Simulation summary

## BaNiZnF<sub>6</sub> (P312)
DFT (LDA) results
enthalpy of formation: -2.75 eV/atom

## HgSb<sub>2</sub>Se<sub>2</sub>Cl<sub>2</sub> (C2/m), +0.8% (001) biaxial strain
DFT (PBEsol) results
remark: without LO-TO splitting
highest phonon wavenumber at q = 0 (without LO–TO splitting): 201 cm⁻¹

## LaPtCuGa (R3m)
DFT (r2SCAN) results
mass density: 9.486 g cm⁻³
mean distance to the closest neighbouring atom: 2.664 Å
cell parameter a: 4.342 Å
cell length c: 15.03 Å
mean Pt-site bond distance (CN = 7): 2.694 Å

## Li<sub>2</sub>HgSnSeTe<sub>3</sub> (Cm), uniaxially strained by +1.6% along [010]
LAK results
theoretical direct band gap: 0.952 eV

## RbSnInBr4Cl2 (C2)
optPBE-vdW results
remark: doubtful: the cell and its end members may not have kept one structure
energy relative to the composition-weighted average of RbSnInCl<sub>6</sub> and RbSnInBr<sub>6</sub> in their P312 forms: -0.035 meV/atom

## MgCd<sub>2</sub>ZnS<sub>4</sub> (P-42m)
TASK results
m<sub>e</sub>*: 0.26 m_0

## Ni<sub>2</sub>AuAg (Fm-3m)
DFT (PBEsol) results
lowest optical phonon frequency at Γ (imaginary shown as negative): 138.3 cm⁻¹

## BaLa<sub>2</sub>Ru (R3m)
BLYP results
theoretical E<sub>g</sub>: 0.00 eV

## PdAuSn (I4mm)
HISS results
average DOS within approximately ±0.2 eV of the Fermi level: 0.282 states/eV per atom

## In<sub>3</sub>Al<sub>4</sub>As<sub>7</sub> (R3m)
mBEEF results
remark: doubtful: it includes the strain energy of another functional's geometry
enthalpy of formation: -0.49 eV/atom

## Y<sub>4</sub>C<sub>2</sub>SbP (P-6m2)
r2SCAN-L results
cell volume per atom: 20.8 Å³ per atom

## NiSiGe (Pmn2<sub>1</sub>)
DFT (LDA) results
average DOS within approximately ±0.2 eV of the Fermi level: 0.337 states/eV per atom

## In<sub>2</sub>Al<sub>3</sub>As<sub>4</sub>Sb (R3m)
DFT (r2SCAN) results
enthalpy of formation: -0.43 eV/atom

## Ga<sub>5</sub>AlPAs<sub>5</sub> (P3m1)
rev-vdW-DF2 results
hole conductivity effective mass (directional harmonic mean): 0.117 m_0

## CdHfN<sub>2</sub> (R-3m), (0001) biaxial strain, ε<sub>∥</sub> = +1.6%, ε<sub>⊥</sub> = 0
SCAN+rVV10 results
theoretical E<sub>g</sub>: 1.89 eV

## Al<sub>2</sub>BP<sub>3</sub> (Imm2), (001) biaxial strain, ε<sub>∥</sub> = +2.25%, ε<sub>⊥</sub> = 0
hybrid DFT (HSE06) results
theoretical direct band gap: 2.002 eV

## InAlWO₆ (P3̄1c, no. 163)
hybrid DFT (HSE06) results
theoretical E<sub>g</sub>: 4.05 eV

## NbRh<sub>5</sub> (Cmmm), -1.2% (001) biaxial strain
HISS results
theoretical E<sub>g</sub>: 0.00 eV

## La4SnSeS2 (I-4m2)
DFT (PBEsol) results
enthalpy of formation: -1.79 eV/atom

## BaCaAuP (F-43m)
PET-OMAD-S (machine-learned potential) results
longitudinal acoustic velocity (polycrystalline average): 3.325 km/s
transverse elastic wave velocity in the polycrystal: 1.650 km/s
elastic-constant Debye temperature T<sub>D</sub>: 186.9 K

## RbAuF<sub>6</sub> (R-3m)
DFT (LDA) results
elastic-constant Debye temperature T<sub>D</sub>: 172.0 K

## Zn<sub>2</sub>In (Pmmn)
hybrid DFT (HSE06) results
remark: doubtful: it includes the strain energy of another functional's geometry
enthalpy of formation: 0.14 eV/atom

## BaAg3Sn (Fmm2)
HSEsol results
cell volume per atom: 25.4 Å³ per atom

## InAlP<sub>2</sub> (P-4m2), +1.5% (110) biaxial strain
PBEsol on HSE06 bands + spin-orbit coupling results
remark: doubtful
electron mobility μ<sub>e</sub> normal to the strain plane at room temperature: 148.6 cm²/Vs
experiment: Al0.5In0.5P (alloy, F-43m): electron mobility = 400 cm²/(V s) (1e+17 carriers per cm³, 300 K, n-type, Se-doped)